1. (110) Mo2 Ta1 Ti1 surface in No. 63, film 10.3 angstroms in thickness: rev-vdW-DF2 N(E) within ~0.2 eV of EF 1.187 states/eV per atom
2. Al2 Pd3 Zn2 in No. 166: optB86b-vdW N(E) within ~0.2 eV of EF 0.261 states/eV per atom
3. SrSb2 in P21/m, (010) surface, 8.7 Å film: r2SCAN N(E) within ~0.2 eV of EF 0.243 states/eV per atom
4. HfSnSe2Te2 in C2/m: r2SCAN-L (remark: doubtful: it relaxed to a cell whose proportions differ from the given one's by over 8%) N(E) within ~0.2 eV of EF 0.303 states/eV per atom
5. (001) Al1 Ta3 surface in No. 63, film 9.3 angstroms in thickness: v2-sregTM N(E) within ~0.2 eV of EF 0.789 states/eV per atom
6. CaMg5La4 in P4/mmm: HSE06 N(E) within ~0.2 eV of EF 0.782 states/eV per atom
7. Ru3Ga2Al in Cmmm, (100) surface, 6.3 Å film: HSE06 N(E) within ~0.2 eV of EF 0.568 states/eV per atom
8. (001) C3 Ti2 W2 surface in No. 12, film 5.1 angstroms in thickness: r2SCAN+SOC N(E) within ~0.2 eV of EF 0.561 states/eV per atom
9. CrRuIrGa in F-43m, (110) surface, 4.2 Å film: BEEF-vdW (remark: not the ground state; doubtful) N(E) within ~0.2 eV of EF 1.022 states/eV per atom
10. (001) In1 Rh2 Ta2 surface in No. 139, film 8.4 angstroms in thickness: r2SCAN N(E) within ~0.2 eV of EF 1.041 states/eV per atom
11. As2 B2 Ga1 Sb1 in No. 44: r2SCAN+SOC N(E) within ~0.2 eV of EF 0.064 states/eV per atom
12. Nb1 Pd3 Zr4, (110)-oriented slab, thickness ≈ 7 Å: HISS+SOC N(E) within ~0.2 eV of EF 0.914 states/eV per atom